Calculated properties

According to r2SCAN, RuO<sub>2</sub> [No. 136] (rutile type, tensile loading in the [110] direction, transverse and shear stresses relaxed) (remark: run without spin, though a magnetic state lies lower at the highest stress; past the first instability in r2SCAN) has a shortest Ru-O distance (among the unstrained crystal's neighbours, at the highest stress) of 1.93 Å and a longest Ru-O distance (among the unstrained crystal's neighbours, at the highest stress) of 2.06 Å.